We ran SG4 on substitutional Mg on the Ti site (site 2 of 4) in Ti₉NbZn₂ (P4/mmm) (1 in 18) (remark: doubtful: it includes the strain energy of another functional's geometry) and found that its substitutional energy is 0.61 eV.
We ran r²SCAN+rVV10 on substitutional Te on the S site in RuPS (P2₁/c) (1 in 12) and found that its substitutional energy is 1.89 eV.
When substitutional Nb on the Ti site in ZrTi₂N (Cmmm) (1 in 18) is calculated with PBEsol, the substitutional energy is 0.42 eV.
We ran r²SCAN+SOC on substitutional As on the Te site in Pb₄S₂SeTe (P1̄) (1 in 4) (remark: doubtful: it includes the strain energy of another functional's geometry) and found that its substitutional energy is 1.24 eV.